DFT results

isolated Cr atom on substrate-free single-layer h-BN with a 21.8° misorientation tilt boundary of pentagons and heptagons having homonuclear B-B bonds was studied in r²SCAN+rVV10 (remark: this method missed its lab check), where its adsorption energy at the most stable site, relative to the isolated atom (positive = bound) equals 0.66 eV, its energy of the transition state for crossing the sheet, with the free atom as zero equals 2.30 eV, its lowest-energy-site energy with respect to bulk chromium equals 3.09 eV, its transition-state energy of through-layer migration, bulk chromium as reference equals 6.05 eV, its energy at the most stable site relative to an adatom on the pristine sheet equals -0.40 eV and its energy relative to an adatom on the pristine sheet at the transition state for passing through equals 2.56 eV.
Within PBEsol on rescaled r²SCAN geometries, the W-B pair (W on Cu's site and interstitial B) in Cu in Fm-3m (108-site supercell, 4.12 Å apart, sharing 1 host neighbour, B beside 6 Cu) (remark: not checked against measurements; the lone B has another site of nearly the same energy) is found to have a binding energy (positive for attraction) of 0.007 eV.
one Mo atom on substrate-free monolayer 1H-TaS₂ with an isolated O_S point defect in the top S sublayer was studied in r²SCAN+rVV10 on rev-vdW-DF2 geometries (remark: this method missed its lab check; noisy, as this method makes the sheet falsely magnetic), where its adsorption energy at the most stable site, relative to the isolated atom (positive = bound) equals 4.74 eV, its energy of the transition state for crossing the sheet, with the free atom as zero equals -1.69 eV, its energy at the most stable site relative to an adatom on the pristine sheet equals -0.93 eV and its energy relative to an adatom on the pristine sheet at the transition state for passing through equals 2.12 eV.
Within rev-vdW-DF2 on r²SCAN+rVV10 geometries, Mg single atom on pristine 1T-phase TiS₂ monolayer, free-standing (remark: the same calculation in r2SCAN+rVV10 missed its lab check) is found to have an adsorption energy at the most stable site, relative to the isolated atom (positive = bound) of 2.43 eV and an energy of the transition state for crossing the sheet, with the free atom as zero of 0.42 eV.
The H-H pair (interstitial H) in Ru in P6₃/mmc, hexagonal (96-site supercell, H–H distance 5.16 Å, no shared host neighbors, each H coordinated by 6 Ru) was studied in DFT (r2SCAN) (remark: not checked against measurements), where its binding energy (positive for attraction) equals -0.005 eV.
single platinum atom on free-standing monolayer 1H-MoS₂ with O in place of both S atoms of one column was studied in r²SCAN+rVV10 (remark: this method missed its lab check; a site away from the opening is lower), where its adsorption energy at the most stable site, relative to the isolated atom (positive = bound) equals 2.81 eV, its lowest-energy-site energy with respect to bulk platinum equals 3.30 eV and its energy at the most stable site relative to an adatom on the pristine sheet equals 0.31 eV.
one Zn atom on a free-standing trigonal-prismatic (1H) WSe₂ monolayer with two adjacent Se top-bottom pairs missing was studied in rev-vdW-DF2 on r²SCAN+rVV10 geometries (remark: the same calculation in r2SCAN+rVV10 missed its lab check), where its adsorption energy at the most stable site, relative to the isolated atom (positive = bound) equals 0.75 eV, its energy of the transition state for crossing the sheet, with the free atom as zero equals 0.38 eV, its energy at the most stable site relative to an adatom on the pristine sheet equals -0.61 eV and its energy relative to an adatom on the pristine sheet at the transition state for passing through equals 0.52 eV.
Within DFT (r2SCAN), the N-N pair (interstitial N) in Al in Fm-3m, cubic (2.84 Å pair in a 108-site cell, 4 Al in the first shell of each N, 1 host atom common to both) (remark: not checked against measurements; the interaction reaches far, so further shells and periodic images may matter) is found to have a binding energy (positive for attraction) of 0.367 eV.
Al adatom on free-standing 1H-MoSe₂ monolayer with a MoSe_3 vacancy cut from the upper face, one Mo removed with three of its Se neighbours was studied in rev-vdW-DF2 on r²SCAN+rVV10 geometries (remark: the same calculation in r2SCAN+rVV10 missed its lab check), where its adsorption energy at the most stable site, relative to the isolated atom (positive = bound) equals 4.07 eV, its energy of the transition state for crossing the sheet, with the free atom as zero equals -3.66 eV, its energy at the most stable site relative to an adatom on the pristine sheet equals -2.80 eV and its energy relative to an adatom on the pristine sheet at the transition state for passing through equals -2.39 eV.
Within r²SCAN+rVV10, Sc adatom on free-standing graphene with a 21.8° tilt grain boundary of pentagon-heptagon pairs (remark: this method missed its lab check) is found to have an adsorption energy at the most stable site, relative to the isolated atom (positive = bound) of 2.65 eV, an energy of the transition state for crossing the sheet, with the free atom as zero of 3.32 eV, a lowest-energy-site energy with respect to bulk scandium of 1.55 eV, a transition-state energy of through-layer migration, bulk scandium as reference of 7.52 eV, an energy at the most stable site relative to an adatom on the pristine sheet of -1.09 eV and an energy relative to an adatom on the pristine sheet at the transition state for passing through of 4.88 eV.
Pt single atom on free-standing 1L h-BN with a four-atom vacancy cluster (one N plus three neighbours) whose 6 rim atoms are substituted by O was studied in HSE06+rVV10 on r²SCAN+rVV10 geometries (remark: the same calculation in r2SCAN+rVV10 missed its lab check), where its adsorption energy at the most stable site, relative to the isolated atom (positive = bound) equals 0.85 eV, its energy of the transition state for crossing the sheet, with the free atom as zero equals -0.14 eV, its energy at the most stable site relative to an adatom on the pristine sheet equals 0.70 eV and its energy relative to an adatom on the pristine sheet at the transition state for passing through equals 1.42 eV.
Within r²SCAN+rVV10, one Mo atom on suspended single-layer 1T-TiS₂ with a closest-spaced pair of V_S, one per face (remark: this method missed its lab check; the empty opening is metastable; a lower state that displaces an atom of the sheet isn't counted) is found to have an adsorption energy at the most stable site, relative to the isolated atom (positive = bound) of 4.02 eV, a lowest-energy-site energy with respect to bulk molybdenum of 1.97 eV and an energy at the most stable site relative to an adatom on the pristine sheet of 0.01 eV.
The Ti-C pair (Ti on Mo's site and interstitial C) in Mo in Im-3m, cubic (3.52 Å pair in a 108-site cell, 2 host atoms common to both first shells, C–Mo coordination number 6) was studied in DFT (r2SCAN) (remark: not checked against measurements; the interaction reaches far, so further shells and periodic images may matter), where its binding energy (positive for attraction) equals 0.083 eV.
Within rev-vdW-DF2 on r²SCAN+rVV10 geometries, single Al adatom on suspended monolayer 1H (trigonal prismatic) MoS₂ with one Mo site occupied by Re (remark: the same calculation in r2SCAN+rVV10 missed its lab check) is found to have an adsorption energy at the most stable site, relative to the isolated atom (positive = bound) of 1.85 eV, an energy of the transition state for crossing the sheet, with the free atom as zero of 1.11 eV, an energy at the most stable site relative to an adatom on the pristine sheet of -0.35 eV and an energy relative to an adatom on the pristine sheet at the transition state for passing through of 2.60 eV.
Within rev-vdW-DF2 on r²SCAN+rVV10 geometries, a lone Al atom on free-standing graphene with a divacancy edge-decorated by one H per rim atom (4 rim atoms) (remark: the same calculation in r2SCAN+rVV10 missed its lab check) is found to have an adsorption energy at the most stable site, relative to the isolated atom (positive = bound) of 1.29 eV, an energy of the transition state for crossing the sheet, with the free atom as zero of 0.45 eV, an energy at the most stable site relative to an adatom on the pristine sheet of -0.15 eV and an energy relative to an adatom on the pristine sheet at the transition state for passing through of 1.59 eV.
one bismuth atom on an unsupported 1H-MoS₂ monolayer with a pair of sulfur vacancies stacked directly above one another in the two faces was studied in r²SCAN+rVV10 (remark: this method missed its lab check), where its adsorption energy at the most stable site, relative to the isolated atom (positive = bound) equals 2.57 eV, its energy of the transition state for crossing the sheet, with the free atom as zero equals 1.86 eV, its lowest-energy-site energy with respect to bulk bismuth equals -0.02 eV, its transition-state energy of through-layer migration, bulk bismuth as reference equals 4.40 eV, its energy at the most stable site relative to an adatom on the pristine sheet equals -2.24 eV and its energy relative to an adatom on the pristine sheet at the transition state for passing through equals 2.18 eV.
one V atom on free-standing pristine monolayer 1T-HfSe2 was studied in r²SCAN+rVV10 (remark: this method missed its lab check; may not be converged), where its adsorption energy at the most stable site, relative to the isolated atom (positive = bound) equals 3.00 eV, its energy of the transition state for crossing the sheet, with the free atom as zero equals -0.76 eV, its lowest-energy-site energy with respect to bulk vanadium equals 1.91 eV and its transition-state energy of through-layer migration, bulk vanadium as reference equals 4.15 eV.
one Sb atom on a free-standing pristine WS₂ monolayer with the trigonal prismatic 1H structure was studied in r²SCAN+rVV10 (remark: this method missed its lab check), where its adsorption energy at the most stable site, relative to the isolated atom (positive = bound) equals 0.23 eV, its energy of the transition state for crossing the sheet, with the free atom as zero equals 7.81 eV, its lowest-energy-site energy with respect to bulk antimony equals 2.56 eV and its transition-state energy of through-layer migration, bulk antimony as reference equals 10.60 eV.
one Ir atom on substrate-free monolayer 1H-WS₂ with an isolated O_S point defect in the top S sublayer was studied in HSE06+rVV10 on r²SCAN+rVV10 geometries (remark: the same calculation in r2SCAN+rVV10 missed its lab check; a lower state that displaces an atom of the sheet isn't counted), where its adsorption energy at the most stable site, relative to the isolated atom (positive = bound) equals 2.67 eV and its energy at the most stable site relative to an adatom on the pristine sheet equals 0.01 eV.
one C atom on free-standing graphene with a single C vacancy was studied in rev-vdW-DF2 on r²SCAN+rVV10 geometries (remark: barely checked against measurements), where its adsorption energy at the most favorable site (isolated-atom reference, positive if exothermic) equals 15.48 eV.
one Al atom on free-standing monolayer 1H-WS2 with one W vacancy was studied in HSE06+rVV10 on r²SCAN+rVV10 geometries (remark: the same calculation in r2SCAN+rVV10 missed its lab check), where its adsorption energy at the most stable site, relative to the isolated atom (positive = bound) equals 8.09 eV and its energy at the most stable site relative to an adatom on the pristine sheet equals -6.94 eV.
Within rev-vdW-DF2 on r²SCAN+rVV10 geometries, Ca single atom + V_Se(top) in free-standing GaSe monolayer (remark: the same calculation in r2SCAN+rVV10 missed its lab check; a lower state that displaces an atom of the sheet isn't counted) is found to have an adsorption energy at the most stable site, relative to the isolated atom (positive = bound) of 2.55 eV and an energy at the most stable site relative to an adatom on the pristine sheet of -1.04 eV.
Within RPBE on r²SCAN+rVV10 geometries, one Li atom on free-standing monolayer h-BN with a single N vacancy (remark: the same calculation in r2SCAN+rVV10 missed its lab check) is found to have an adsorption energy at the most stable site, relative to the isolated atom (positive = bound) of 1.41 eV, an energy of the transition state for crossing the sheet, with the free atom as zero of 1.54 eV, an energy at the most stable site relative to an adatom on the pristine sheet of -1.47 eV and an energy relative to an adatom on the pristine sheet at the transition state for passing through of 1.48 eV.
Within DFT (r2SCAN), the O-O pair (O off-centre on a vacant Ir site) in Ir in Fm-3m, cubic (108-site supercell, 2.41 Å apart, on lattice sites 2.72 Å apart, sharing no host neighbours, one O beside 2 Ir, one O beside 3 Ir) (remark: this method missed its lab check on indium's pairs in Cu and Ag; may include binding to the vacancy beside O; the interaction reaches far, so further shells and periodic images may matter) is found to have a binding energy (positive for attraction) of 0.623 eV.